Relaxed structures from a DFT study of these cases:
- a 2-atom Mn cluster on bare ZrN(100)
- a single Mn adatom on bare ZrN(100)
- a 3-atom Mn cluster on bare ZrN(100)
- a 4-atom Mn cluster on bare ZrN(100)
- a 5-atom Mn cluster on bare ZrN(100)
- a 6-atom Mn cluster on bare ZrN(100)

They can include metastable forms and reference structures, such as a clean host or a free molecule. Learned potentials proposed many of the starting structures, and made any amorphous part.

A slab (Mn6N52Zr52, net moment 27.1 μB), relaxed in r2SCAN+rVV10 with the first 52 atoms held:
110
Lattice="11.6696 0 0 0 11.6696 0 0 0 25.4" pbc="T T F"
N 0 0 2
Zr 2.244 0.449 2
N 4.488 0.898 2
Zr 6.732 1.346 2
N 8.977 1.795 2
Zr 11.221 2.244 2
N 1.795 2.693 2
Zr 4.04 3.142 2
N 6.284 3.591 2
Zr 8.528 4.04 2
N 10.772 4.488 2
Zr 1.346 4.937 2
N 3.591 5.386 2
Zr 5.835 5.835 2
N 8.079 6.284 2
Zr 10.323 6.732 2
N 0.898 7.181 2
Zr 3.142 7.63 2
N 5.386 8.079 2
Zr 7.63 8.528 2
N 9.874 8.977 2
Zr 0.449 9.425 2
N 2.693 9.874 2
Zr 4.937 10.323 2
N 7.181 10.772 2
Zr 9.425 11.221 2
Zr 0 0 4.289
N 2.244 0.449 4.289
Zr 4.488 0.898 4.289
N 6.732 1.346 4.289
Zr 8.977 1.795 4.289
N 11.221 2.244 4.289
Zr 1.795 2.693 4.289
N 4.04 3.142 4.289
Zr 6.284 3.591 4.289
N 8.528 4.04 4.289
Zr 10.772 4.488 4.289
N 1.346 4.937 4.289
Zr 3.591 5.386 4.289
N 5.835 5.835 4.289
Zr 8.079 6.284 4.289
N 10.323 6.732 4.289
Zr 0.898 7.181 4.289
N 3.142 7.63 4.289
Zr 5.386 8.079 4.289
N 7.63 8.528 4.289
Zr 9.874 8.977 4.289
N 0.449 9.425 4.289
Zr 2.693 9.874 4.289
N 4.937 10.323 4.289
Zr 7.181 10.772 4.289
N 9.425 11.221 4.289
N 11.668 0.006 6.639
Zr 2.243 0.46 6.613
N 4.484 0.897 6.645
Zr 6.72 1.337 6.571
N 8.976 1.795 6.614
Zr 11.229 2.251 6.576
Zr 4.031 3.135 6.576
N 6.285 3.591 6.614
Zr 8.541 4.049 6.572
N 10.776 4.489 6.645
Zr 1.347 4.926 6.613
N 3.592 5.38 6.639
Zr 5.834 5.84 6.571
N 8.081 6.287 6.644
Zr 10.321 6.732 6.607
N 0.9 7.181 6.571
Zr 3.153 7.622 6.589
N 5.39 8.081 6.639
Zr 7.63 8.528 6.574
N 9.87 8.974 6.639
Zr 0.437 9.434 6.588
N 2.69 9.875 6.571
Zr 4.939 10.324 6.608
N 7.179 10.769 6.644
Zr 9.427 11.215 6.571
N 1.795 2.693 6.662
N 2.233 0.461 8.838
Zr 8.959 1.799 8.774
Zr 6.301 3.587 8.774
N 1.357 4.925 8.838
Zr 8.068 6.274 8.838
N 10.317 6.738 8.824
Zr 0.908 7.191 8.811
N 3.163 7.614 8.785
N 0.428 9.442 8.785
Zr 2.682 9.864 8.811
N 4.943 10.317 8.824
Zr 7.192 10.781 8.838
Zr 11.621 0.025 8.887
Zr 4.513 0.924 8.897
N 6.736 1.36 8.889
N 11.191 2.245 8.872
Zr 1.795 2.693 8.886
N 4.069 3.141 8.872
N 8.524 4.026 8.889
Zr 10.747 4.462 8.898
Zr 3.639 5.361 8.887
N 5.863 5.821 8.896
Zr 5.42 8.056 8.889
N 7.63 8.528 8.868
Zr 9.84 9 8.888
N 9.397 11.235 8.896
Mn 2.25 0.133 10.898
Mn 1.34 5.253 10.899
Mn 10.617 6.844 10.896
Mn 3.03 7.701 10.857
Mn 0.56 9.354 10.857
Mn 4.643 10.212 10.895

A slab (Mn6N52Zr52, net moment 26 μB), relaxed in r2SCAN+rVV10 with the first 52 atoms held:
110
Lattice="11.6696 0 0 0 11.6696 0 0 0 25.4" pbc="T T F"
N 0 0 2
Zr 2.244 0.449 2
N 4.488 0.898 2
Zr 6.732 1.346 2
N 8.977 1.795 2
Zr 11.221 2.244 2
N 1.795 2.693 2
Zr 4.04 3.142 2
N 6.284 3.591 2
Zr 8.528 4.04 2
N 10.772 4.488 2
Zr 1.346 4.937 2
N 3.591 5.386 2
Zr 5.835 5.835 2
N 8.079 6.284 2
Zr 10.323 6.732 2
N 0.898 7.181 2
Zr 3.142 7.63 2
N 5.386 8.079 2
Zr 7.63 8.528 2
N 9.874 8.977 2
Zr 0.449 9.425 2
N 2.693 9.874 2
Zr 4.937 10.323 2
N 7.181 10.772 2
Zr 9.425 11.221 2
Zr 0 0 4.289
N 2.244 0.449 4.289
Zr 4.488 0.898 4.289
N 6.732 1.346 4.289
Zr 8.977 1.795 4.289
N 11.221 2.244 4.289
Zr 1.795 2.693 4.289
N 4.04 3.142 4.289
Zr 6.284 3.591 4.289
N 8.528 4.04 4.289
Zr 10.772 4.488 4.289
N 1.346 4.937 4.289
Zr 3.591 5.386 4.289
N 5.835 5.835 4.289
Zr 8.079 6.284 4.289
N 10.323 6.732 4.289
Zr 0.898 7.181 4.289
N 3.142 7.63 4.289
Zr 5.386 8.079 4.289
N 7.63 8.528 4.289
Zr 9.874 8.977 4.289
N 0.449 9.425 4.289
Zr 2.693 9.874 4.289
N 4.937 10.323 4.289
Zr 7.181 10.772 4.289
N 9.425 11.221 4.289
Zr 2.245 0.449 6.611
N 4.486 0.903 6.647
Zr 6.726 1.344 6.571
N 8.976 1.797 6.618
Zr 11.23 2.23 6.573
Zr 4.04 3.142 6.575
Zr 8.518 4.054 6.573
N 10.773 4.486 6.618
Zr 1.353 4.939 6.571
N 3.594 5.381 6.647
Zr 5.834 5.835 6.611
Zr 10.319 6.741 6.576
N 0.891 7.18 6.648
Zr 3.133 7.618 6.59
N 5.385 8.082 6.577
Zr 7.639 8.529 6.617
Zr 0.44 9.424 6.617
N 2.694 9.871 6.577
Zr 4.946 10.335 6.59
N 7.188 10.773 6.648
Zr 9.43 11.212 6.576
N 1.798 2.691 6.651
N 6.281 3.593 6.651
N 8.078 6.288 6.653
N 9.874 8.977 6.675
N 0.001 11.665 6.654
N 2.25 0.451 8.821
Zr 8.982 1.816 8.782
Zr 10.766 4.468 8.782
N 5.829 5.832 8.82
N 3.127 7.608 8.781
Zr 5.377 8.089 8.829
N 7.643 8.539 8.837
N 0.436 9.414 8.837
Zr 2.702 9.864 8.829
N 4.952 10.345 8.781
Zr 11.644 0.028 8.913
Zr 4.511 0.93 8.908
N 6.746 1.377 8.904
N 11.207 2.248 8.898
Zr 1.783 2.699 8.851
N 4.04 3.142 8.868
Zr 6.296 3.584 8.851
N 8.542 4.036 8.898
N 1.333 4.907 8.904
Zr 3.568 5.353 8.908
Zr 8.105 6.256 8.913
N 10.322 6.703 8.872
Zr 0.877 7.13 8.905
Zr 9.874 8.977 8.902
Zr 7.202 10.824 8.905
N 9.427 11.25 8.872
Mn 2.351 0.17 10.895
Mn 5.729 6.114 10.897
Mn 3.211 7.736 10.855
Mn 7.333 8.52 10.898
Mn 0.745 9.433 10.899
Mn 4.868 10.216 10.855

A slab (Mn6N52Zr52), relaxed in r2SCAN+rVV10 with the first 52 atoms held:
110
Lattice="11.6696 0 0 0 11.6696 0 0 0 25.4" pbc="T T F"
N 0 0 2
Zr 2.244 0.449 2
N 4.488 0.898 2
Zr 6.732 1.346 2
N 8.977 1.795 2
Zr 11.221 2.244 2
N 1.795 2.693 2
Zr 4.04 3.142 2
N 6.284 3.591 2
Zr 8.528 4.04 2
N 10.772 4.488 2
Zr 1.346 4.937 2
N 3.591 5.386 2
Zr 5.835 5.835 2
N 8.079 6.284 2
Zr 10.323 6.732 2
N 0.898 7.181 2
Zr 3.142 7.63 2
N 5.386 8.079 2
Zr 7.63 8.528 2
N 9.874 8.977 2
Zr 0.449 9.425 2
N 2.693 9.874 2
Zr 4.937 10.323 2
N 7.181 10.772 2
Zr 9.425 11.221 2
Zr 0 0 4.289
N 2.244 0.449 4.289
Zr 4.488 0.898 4.289
N 6.732 1.346 4.289
Zr 8.977 1.795 4.289
N 11.221 2.244 4.289
Zr 1.795 2.693 4.289
N 4.04 3.142 4.289
Zr 6.284 3.591 4.289
N 8.528 4.04 4.289
Zr 10.772 4.488 4.289
N 1.346 4.937 4.289
Zr 3.591 5.386 4.289
N 5.835 5.835 4.289
Zr 8.079 6.284 4.289
N 10.323 6.732 4.289
Zr 0.898 7.181 4.289
N 3.142 7.63 4.289
Zr 5.386 8.079 4.289
N 7.63 8.528 4.289
Zr 9.874 8.977 4.289
N 0.449 9.425 4.289
Zr 2.693 9.874 4.289
N 4.937 10.323 4.289
Zr 7.181 10.772 4.289
N 9.425 11.221 4.289
Zr 2.245 0.449 6.617
N 4.487 0.903 6.646
Zr 6.726 1.348 6.569
N 8.977 1.798 6.623
Zr 11.23 2.231 6.571
Zr 4.04 3.142 6.572
Zr 8.518 4.053 6.571
N 10.772 4.486 6.623
Zr 1.353 4.935 6.569
N 3.592 5.381 6.646
Zr 5.834 5.834 6.617
Zr 10.317 6.742 6.573
N 0.89 7.179 6.648
Zr 3.132 7.62 6.591
N 5.385 8.081 6.572
Zr 7.643 8.529 6.623
Zr 0.436 9.424 6.623
N 2.693 9.872 6.573
Zr 4.946 10.333 6.591
N 7.189 10.775 6.647
Zr 9.431 11.212 6.573
N 1.798 2.69 6.65
N 6.281 3.593 6.65
N 8.078 6.287 6.652
N 9.874 8.977 6.67
N 0.001 11.666 6.652
N 2.254 0.449 8.837
Zr 8.98 1.812 8.784
Zr 10.768 4.471 8.784
N 5.825 5.834 8.837
N 3.128 7.609 8.784
Zr 5.376 8.091 8.809
Zr 2.703 9.861 8.809
N 4.951 10.344 8.784
Zr 11.645 0.022 8.907
Zr 4.514 0.93 8.895
N 6.746 1.375 8.902
N 11.205 2.247 8.893
Zr 1.787 2.698 8.851
N 4.04 3.142 8.869
Zr 6.292 3.586 8.851
N 8.543 4.037 8.893
N 1.333 4.909 8.902
Zr 3.565 5.354 8.895
Zr 8.103 6.262 8.907
N 10.324 6.703 8.869
Zr 0.878 7.133 8.893
N 7.637 8.543 8.85
Zr 9.874 8.977 8.901
N 0.442 9.41 8.851
Zr 7.2 10.82 8.893
N 9.425 11.251 8.869
Mn 2.344 0.143 10.943
Mn 5.735 6.141 10.943
Mn 3.235 7.763 10.897
Mn 4.844 10.191 10.897
Mn 7.322 8.507 10.956
Mn 0.759 9.446 10.955

A slab (Mn6N52Zr52, net moment 6.7 μB), relaxed in r2SCAN+rVV10 with the first 52 atoms held:
110
Lattice="11.6696 0 0 0 11.6696 0 0 0 25.4" pbc="T T F"
N 0 0 2
Zr 2.244 0.449 2
N 4.488 0.898 2
Zr 6.732 1.346 2
N 8.977 1.795 2
Zr 11.221 2.244 2
N 1.795 2.693 2
Zr 4.04 3.142 2
N 6.284 3.591 2
Zr 8.528 4.04 2
N 10.772 4.488 2
Zr 1.346 4.937 2
N 3.591 5.386 2
Zr 5.835 5.835 2
N 8.079 6.284 2
Zr 10.323 6.732 2
N 0.898 7.181 2
Zr 3.142 7.63 2
N 5.386 8.079 2
Zr 7.63 8.528 2
N 9.874 8.977 2
Zr 0.449 9.425 2
N 2.693 9.874 2
Zr 4.937 10.323 2
N 7.181 10.772 2
Zr 9.425 11.221 2
Zr 0 0 4.289
N 2.244 0.449 4.289
Zr 4.488 0.898 4.289
N 6.732 1.346 4.289
Zr 8.977 1.795 4.289
N 11.221 2.244 4.289
Zr 1.795 2.693 4.289
N 4.04 3.142 4.289
Zr 6.284 3.591 4.289
N 8.528 4.04 4.289
Zr 10.772 4.488 4.289
N 1.346 4.937 4.289
Zr 3.591 5.386 4.289
N 5.835 5.835 4.289
Zr 8.079 6.284 4.289
N 10.323 6.732 4.289
Zr 0.898 7.181 4.289
N 3.142 7.63 4.289
Zr 5.386 8.079 4.289
N 7.63 8.528 4.289
Zr 9.874 8.977 4.289
N 0.449 9.425 4.289
Zr 2.693 9.874 4.289
N 4.937 10.323 4.289
Zr 7.181 10.772 4.289
N 9.425 11.221 4.289
Zr 2.248 0.446 6.572
N 4.486 0.897 6.645
Zr 6.732 1.351 6.606
N 8.974 1.799 6.643
Zr 11.21 2.236 6.566
N 1.792 2.687 6.609
Zr 4.046 3.131 6.567
Zr 8.525 4.036 6.572
N 10.769 4.494 6.61
Zr 1.348 4.935 6.572
N 3.595 5.382 6.609
Zr 5.836 5.841 6.57
Zr 10.318 6.748 6.564
N 0.901 7.184 6.619
Zr 3.153 7.634 6.566
N 5.386 8.079 6.643
Zr 7.628 8.528 6.617
N 9.875 8.978 6.646
Zr 0.441 9.426 6.569
Zr 4.935 10.324 6.604
N 7.179 10.774 6.557
Zr 9.425 11.221 6.617
N 6.284 3.593 6.651
N 8.08 6.282 6.654
N 2.691 9.873 6.651
N 0.002 11.668 6.653
N 6.727 1.369 8.803
Zr 1.782 2.712 8.775
Zr 6.266 3.618 8.85
Zr 10.794 4.503 8.773
Zr 3.568 5.369 8.775
Zr 0.915 7.159 8.784
N 7.625 8.507 8.814
Zr 2.667 9.859 8.848
N 4.916 10.318 8.802
Zr 7.171 10.781 8.8
N 9.444 11.236 8.814
Zr 0.024 0.012 8.852
N 2.223 0.46 8.895
Zr 4.44 0.927 8.903
Zr 9.008 1.855 8.901
N 11.231 2.264 8.884
N 4.019 3.151 8.886
N 8.541 4.065 8.894
N 1.346 4.936 8.931
N 5.822 5.815 8.894
Zr 8.098 6.261 8.853
N 10.347 6.709 8.857
N 3.13 7.61 8.885
Zr 5.347 8.025 8.9
Zr 9.933 8.939 8.922
N 0.482 9.415 8.87
Mn 6.781 1.112 10.834
Mn 7.576 8.76 10.765
Mn 5.174 10.363 10.833
Mn 9.191 11.187 10.767
Mn 9.674 9.11 12.117
Mn 7.263 10.718 12.349

A slab (Mn6N52Zr52, net moment 23.3 μB), relaxed in RPBE with the first 52 atoms held:
110
Lattice="11.6696 0 0 0 11.6696 0 0 0 25.4" pbc="T T F"
N 0 0 2
Zr 2.244 0.449 2
N 4.488 0.898 2
Zr 6.732 1.346 2
N 8.977 1.795 2
Zr 11.221 2.244 2
N 1.795 2.693 2
Zr 4.04 3.142 2
N 6.284 3.591 2
Zr 8.528 4.04 2
N 10.772 4.488 2
Zr 1.346 4.937 2
N 3.591 5.386 2
Zr 5.835 5.835 2
N 8.079 6.284 2
Zr 10.323 6.732 2
N 0.898 7.181 2
Zr 3.142 7.63 2
N 5.386 8.079 2
Zr 7.63 8.528 2
N 9.874 8.977 2
Zr 0.449 9.425 2
N 2.693 9.874 2
Zr 4.937 10.323 2
N 7.181 10.772 2
Zr 9.425 11.221 2
Zr 0 0 4.289
N 2.244 0.449 4.289
Zr 4.488 0.898 4.289
N 6.732 1.346 4.289
Zr 8.977 1.795 4.289
N 11.221 2.244 4.289
Zr 1.795 2.693 4.289
N 4.04 3.142 4.289
Zr 6.284 3.591 4.289
N 8.528 4.04 4.289
Zr 10.772 4.488 4.289
N 1.346 4.937 4.289
Zr 3.591 5.386 4.289
N 5.835 5.835 4.289
Zr 8.079 6.284 4.289
N 10.323 6.732 4.289
Zr 0.898 7.181 4.289
N 3.142 7.63 4.289
Zr 5.386 8.079 4.289
N 7.63 8.528 4.289
Zr 9.874 8.977 4.289
N 0.449 9.425 4.289
Zr 2.693 9.874 4.289
N 4.937 10.323 4.289
Zr 7.181 10.772 4.289
N 9.425 11.221 4.289
Zr 6.728 1.344 6.607
N 8.975 1.796 6.636
Zr 11.226 2.232 6.61
Zr 4.04 3.142 6.61
Zr 8.522 4.052 6.61
N 10.773 4.488 6.636
Zr 1.351 4.939 6.607
Zr 10.319 6.738 6.611
Zr 3.134 7.621 6.623
N 5.385 8.082 6.602
N 2.693 9.871 6.602
Zr 4.945 10.332 6.623
Zr 9.429 11.215 6.611
Zr 2.245 0.444 6.651
N 4.486 0.903 6.673
N 1.798 2.69 6.674
N 6.281 3.594 6.674
N 3.593 5.38 6.673
Zr 5.834 5.84 6.651
N 8.079 6.288 6.673
N 0.892 7.179 6.673
Zr 7.635 8.528 6.659
N 9.874 8.977 6.709
Zr 0.444 9.425 6.659
N 7.187 10.774 6.673
N 0 11.665 6.673
Zr 8.981 1.821 8.828
Zr 10.768 4.462 8.828
N 3.13 7.61 8.84
N 4.949 10.343 8.84
Zr 11.625 0.04 8.95
N 2.248 0.47 8.914
Zr 1.776 2.704 8.888
Zr 6.303 3.58 8.887
N 5.831 5.814 8.914
Zr 8.123 6.244 8.95
Zr 5.375 8.092 8.886
N 7.655 8.541 8.918
N 0.425 9.412 8.917
Zr 2.703 9.861 8.885
Zr 4.518 0.934 8.953
N 6.747 1.376 8.985
N 11.208 2.249 8.985
N 4.04 3.142 8.955
N 8.54 4.035 8.985
N 1.332 4.908 8.985
Zr 3.561 5.349 8.953
N 10.326 6.704 8.954
Zr 0.875 7.122 8.955
Zr 9.874 8.977 8.956
Zr 7.204 10.831 8.955
N 9.423 11.249 8.954
Mn 2.341 0.095 10.903
Mn 5.737 6.187 10.905
Mn 3.218 7.76 10.889
Mn 7.293 8.496 10.91
Mn 0.785 9.457 10.91
Mn 4.861 10.194 10.889

A slab (Mn6N52Zr52, net moment 21.1 μB), relaxed in PBEsol with the first 52 atoms held:
110
Lattice="11.6696 0 0 0 11.6696 0 0 0 25.4" pbc="T T F"
N 0 0 2
Zr 2.244 0.449 2
N 4.488 0.898 2
Zr 6.732 1.346 2
N 8.977 1.795 2
Zr 11.221 2.244 2
N 1.795 2.693 2
Zr 4.04 3.142 2
N 6.284 3.591 2
Zr 8.528 4.04 2
N 10.772 4.488 2
Zr 1.346 4.937 2
N 3.591 5.386 2
Zr 5.835 5.835 2
N 8.079 6.284 2
Zr 10.323 6.732 2
N 0.898 7.181 2
Zr 3.142 7.63 2
N 5.386 8.079 2
Zr 7.63 8.528 2
N 9.874 8.977 2
Zr 0.449 9.425 2
N 2.693 9.874 2
Zr 4.937 10.323 2
N 7.181 10.772 2
Zr 9.425 11.221 2
Zr 0 0 4.289
N 2.244 0.449 4.289
Zr 4.488 0.898 4.289
N 6.732 1.346 4.289
Zr 8.977 1.795 4.289
N 11.221 2.244 4.289
Zr 1.795 2.693 4.289
N 4.04 3.142 4.289
Zr 6.284 3.591 4.289
N 8.528 4.04 4.289
Zr 10.772 4.488 4.289
N 1.346 4.937 4.289
Zr 3.591 5.386 4.289
N 5.835 5.835 4.289
Zr 8.079 6.284 4.289
N 10.323 6.732 4.289
Zr 0.898 7.181 4.289
N 3.142 7.63 4.289
Zr 5.386 8.079 4.289
N 7.63 8.528 4.289
Zr 9.874 8.977 4.289
N 0.449 9.425 4.289
Zr 2.693 9.874 4.289
N 4.937 10.323 4.289
Zr 7.181 10.772 4.289
N 9.425 11.221 4.289
Zr 6.728 1.343 6.547
Zr 11.229 2.231 6.547
Zr 4.04 3.142 6.547
Zr 8.52 4.052 6.547
Zr 1.351 4.941 6.547
Zr 10.315 6.74 6.549
N 5.386 8.083 6.524
N 2.693 9.87 6.524
Zr 9.433 11.214 6.549
Zr 2.244 0.443 6.589
N 4.488 0.905 6.608
N 8.976 1.798 6.583
N 1.797 2.693 6.611
N 6.282 3.591 6.611
N 10.772 4.486 6.583
N 3.591 5.378 6.608
Zr 5.835 5.841 6.589
N 8.08 6.285 6.604
N 0.888 7.177 6.608
Zr 3.133 7.618 6.555
Zr 7.635 8.526 6.592
N 9.874 8.977 6.643
Zr 0.444 9.427 6.592
Zr 4.946 10.335 6.555
N 7.191 10.776 6.608
N 11.668 11.668 6.604
Zr 8.979 1.824 8.729
Zr 10.77 4.46 8.729
N 3.126 7.605 8.738
Zr 5.366 8.1 8.748
Zr 2.712 9.854 8.748
N 4.953 10.348 8.738
Zr 11.616 0.046 8.827
N 2.254 0.475 8.82
Zr 4.523 0.942 8.827
Zr 1.777 2.709 8.775
N 4.039 3.142 8.849
Zr 6.302 3.575 8.775
Zr 3.556 5.342 8.828
N 5.825 5.809 8.82
Zr 8.132 6.238 8.827
N 10.326 6.706 8.849
Zr 0.868 7.115 8.829
N 7.653 8.549 8.817
Zr 9.874 8.977 8.835
N 0.426 9.404 8.817
Zr 7.211 10.838 8.829
N 9.422 11.247 8.849
N 6.748 1.376 8.867
N 11.21 2.249 8.871
N 8.539 4.035 8.871
N 1.331 4.908 8.867
Mn 2.34 0.008 10.661
Mn 5.739 6.275 10.661
Mn 3.257 7.808 10.656
Mn 7.221 8.455 10.667
Mn 0.858 9.498 10.667
Mn 4.821 10.146 10.656

A slab (Mn6N52Zr52, net moment 5.6 μB), relaxed in RPBE with the first 52 atoms held:
110
Lattice="11.6696 0 0 0 11.6696 0 0 0 25.4" pbc="T T F"
N 0 0 2
Zr 2.244 0.449 2
N 4.488 0.898 2
Zr 6.732 1.346 2
N 8.977 1.795 2
Zr 11.221 2.244 2
N 1.795 2.693 2
Zr 4.04 3.142 2
N 6.284 3.591 2
Zr 8.528 4.04 2
N 10.772 4.488 2
Zr 1.346 4.937 2
N 3.591 5.386 2
Zr 5.835 5.835 2
N 8.079 6.284 2
Zr 10.323 6.732 2
N 0.898 7.181 2
Zr 3.142 7.63 2
N 5.386 8.079 2
Zr 7.63 8.528 2
N 9.874 8.977 2
Zr 0.449 9.425 2
N 2.693 9.874 2
Zr 4.937 10.323 2
N 7.181 10.772 2
Zr 9.425 11.221 2
Zr 0 0 4.289
N 2.244 0.449 4.289
Zr 4.488 0.898 4.289
N 6.732 1.346 4.289
Zr 8.977 1.795 4.289
N 11.221 2.244 4.289
Zr 1.795 2.693 4.289
N 4.04 3.142 4.289
Zr 6.284 3.591 4.289
N 8.528 4.04 4.289
Zr 10.772 4.488 4.289
N 1.346 4.937 4.289
Zr 3.591 5.386 4.289
N 5.835 5.835 4.289
Zr 8.079 6.284 4.289
N 10.323 6.732 4.289
Zr 0.898 7.181 4.289
N 3.142 7.63 4.289
Zr 5.386 8.079 4.289
N 7.63 8.528 4.289
Zr 9.874 8.977 4.289
N 0.449 9.425 4.289
Zr 2.693 9.874 4.289
N 4.937 10.323 4.289
Zr 7.181 10.772 4.289
N 9.425 11.221 4.289
Zr 2.247 0.45 6.611
Zr 6.731 1.351 6.646
Zr 11.212 2.239 6.607
N 1.791 2.689 6.634
Zr 4.041 3.134 6.61
Zr 8.527 4.037 6.611
N 10.769 4.493 6.635
Zr 1.347 4.935 6.611
N 3.594 5.383 6.633
Zr 5.835 5.842 6.61
Zr 10.32 6.745 6.604
N 0.899 7.184 6.64
Zr 3.151 7.631 6.608
Zr 0.44 9.425 6.608
Zr 4.934 10.324 6.645
N 7.179 10.774 6.579
N 4.485 0.898 6.67
N 8.975 1.799 6.671
N 6.283 3.595 6.678
N 8.08 6.284 6.684
N 5.385 8.078 6.67
Zr 7.63 8.531 6.66
N 9.876 8.977 6.668
N 2.689 9.873 6.678
Zr 9.423 11.22 6.661
N 0 11.668 6.684
Zr 1.781 2.714 8.829
Zr 10.794 4.503 8.826
Zr 3.566 5.369 8.829
Zr 0.917 7.156 8.832
Zr 7.172 10.779 8.844
Zr 0.025 0.017 8.905
N 6.725 1.38 8.883
Zr 6.263 3.625 8.891
Zr 8.097 6.259 8.906
N 10.343 6.711 8.945
N 7.626 8.509 8.882
Zr 2.66 9.858 8.889
N 4.904 10.316 8.881
N 9.442 11.233 8.883
N 2.224 0.458 8.983
Zr 4.435 0.932 8.951
Zr 9.012 1.857 8.955
N 11.229 2.261 8.971
N 4.023 3.152 8.978
N 8.538 4.062 8.984
N 1.345 4.936 9.011
N 5.822 5.819 8.979
N 3.129 7.614 8.977
Zr 5.346 8.021 8.956
Zr 9.936 8.938 8.98
N 0.476 9.416 8.957
Mn 7.592 8.852 10.811
Mn 9.111 11.133 10.812
Mn 6.803 1.016 10.871
Mn 5.269 10.381 10.872
Mn 9.582 9.167 12.176
Mn 7.246 10.729 12.434

A slab (Mn6N52Zr52, net moment 4 μB), relaxed in PBEsol with the first 52 atoms held:
110
Lattice="11.6696 0 0 0 11.6696 0 0 0 25.4" pbc="T T F"
N 0 0 2
Zr 2.244 0.449 2
N 4.488 0.898 2
Zr 6.732 1.346 2
N 8.977 1.795 2
Zr 11.221 2.244 2
N 1.795 2.693 2
Zr 4.04 3.142 2
N 6.284 3.591 2
Zr 8.528 4.04 2
N 10.772 4.488 2
Zr 1.346 4.937 2
N 3.591 5.386 2
Zr 5.835 5.835 2
N 8.079 6.284 2
Zr 10.323 6.732 2
N 0.898 7.181 2
Zr 3.142 7.63 2
N 5.386 8.079 2
Zr 7.63 8.528 2
N 9.874 8.977 2
Zr 0.449 9.425 2
N 2.693 9.874 2
Zr 4.937 10.323 2
N 7.181 10.772 2
Zr 9.425 11.221 2
Zr 0 0 4.289
N 2.244 0.449 4.289
Zr 4.488 0.898 4.289
N 6.732 1.346 4.289
Zr 8.977 1.795 4.289
N 11.221 2.244 4.289
Zr 1.795 2.693 4.289
N 4.04 3.142 4.289
Zr 6.284 3.591 4.289
N 8.528 4.04 4.289
Zr 10.772 4.488 4.289
N 1.346 4.937 4.289
Zr 3.591 5.386 4.289
N 5.835 5.835 4.289
Zr 8.079 6.284 4.289
N 10.323 6.732 4.289
Zr 0.898 7.181 4.289
N 3.142 7.63 4.289
Zr 5.386 8.079 4.289
N 7.63 8.528 4.289
Zr 9.874 8.977 4.289
N 0.449 9.425 4.289
Zr 2.693 9.874 4.289
N 4.937 10.323 4.289
Zr 7.181 10.772 4.289
N 9.425 11.221 4.289
Zr 11.213 2.237 6.548
Zr 4.042 3.135 6.55
Zr 8.529 4.036 6.55
Zr 1.346 4.935 6.548
Zr 10.318 6.745 6.547
Zr 3.15 7.632 6.548
Zr 0.438 9.423 6.549
N 7.181 10.773 6.508
Zr 2.248 0.45 6.551
N 4.484 0.899 6.603
Zr 6.73 1.353 6.582
N 8.977 1.8 6.605
N 1.791 2.691 6.581
N 6.284 3.598 6.613
N 10.771 4.492 6.583
N 3.592 5.384 6.58
Zr 5.836 5.844 6.551
N 8.081 6.281 6.621
N 0.898 7.181 6.586
N 5.384 8.077 6.604
Zr 7.632 8.527 6.59
N 9.879 8.975 6.599
N 2.686 9.873 6.612
Zr 4.932 10.322 6.581
Zr 9.427 11.22 6.59
N 0.004 11.668 6.622
Zr 1.78 2.712 8.73
Zr 10.793 4.503 8.729
Zr 3.568 5.37 8.729
Zr 0.914 7.158 8.733
Zr 7.18 10.773 8.719
Zr 0.025 0.015 8.797
Zr 4.436 0.933 8.83
N 6.725 1.389 8.79
Zr 9.015 1.852 8.84
Zr 6.265 3.628 8.774
Zr 8.097 6.259 8.797
N 10.342 6.71 8.84
Zr 5.349 8.021 8.839
N 7.624 8.508 8.768
N 0.476 9.416 8.847
Zr 2.656 9.858 8.772
N 4.895 10.313 8.789
N 9.442 11.234 8.768
N 2.227 0.456 8.869
N 11.231 2.26 8.858
N 4.026 3.151 8.866
N 8.539 4.059 8.868
N 1.346 4.936 8.885
N 5.823 5.819 8.864
N 3.13 7.615 8.864
Zr 9.934 8.939 8.861
Mn 7.577 8.932 10.611
Mn 9.034 11.116 10.612
Mn 6.818 0.926 10.656
Mn 5.36 10.404 10.656
Mn 9.478 9.237 11.871
Mn 7.261 10.72 12.118
